{"formula": "zincblende silver iodide", "case": "relaxed from I-4m2", "xc": "PBEsol", "calculated density [g cm⁻³]": 5.816, "mean distance to the closest neighbouring atom [Å]": 2.792, "unit-cell parameter a [Å]": 6.448, "shortest distance between silver and a neighbouring atom [Å]": 2.792, "lab value": "density = 5.683 g/cm³ (miersite (α), 303 K), a = 6.473 Å (sphalerite, 298 K)"}